First-principles data

the gas-phase reaction MoO2Br2 + Si(OH)2(OSiH3)2 → MoO2(OSi(OH)(OSiH3)2)Br + HBr, second reactant: a molecular model of a geminal silanol; surface modeled: silica
functional: ωB97X-D3(BJ)
ΔS_rxn at 298 K and 1 bar: -44.1 J/(mol K)
ΣZPE(products) − ΣZPE(reactants): -9.3 kJ/mol

Ti2AlN (space group P6_3/mmc), Mo interstitial defect (Mo_i)
functional: RPBE on r2SCAN geometries
remark: not checked against measurements; it pushes an atom of Al off its site
solution energy of Mo relative to bulk Mo: 3.21 eV

Ru (space group P6_3/mmc), O atoms dispersed at random in the lattice interstices, N_defects/N_sites = 12.0/100
functional: GGA-PBEsol
shortest O–O distance: 2.37 Å
minimum O–Ru nearest-neighbor distance: 1.88 Å
shortest Ru–Ru distance: 2.32 Å

amorphous multicomponent oxide with In, Ga and Zn cations in a mole ratio of 1:3:6, O atom (neighbours Zn at 1.90 Å (which has 4 O), Zn at 2.00 Å (3 O), Zn at 2.02 Å (5 O), In at 2.09 Å (6 O); 3.14 Å from the defect) at an O vacancy (charge +1; the missing O was bonded to 4 Zn; nearest metals Zn at 1.8 Å, Zn at 2.1 Å, Zn at 2.7 Å, Zn at 2.8 Å and Ga at 3.5 Å)
functional: LAK on r2SCAN geometries
remark: a learned potential made the glass; this form is never the stable one in HSE06
atomic s spin population ρ_s in the PAW sphere: 0.005 electrons
p component of the local spin magnetization in the PAW sphere: 0.045 electrons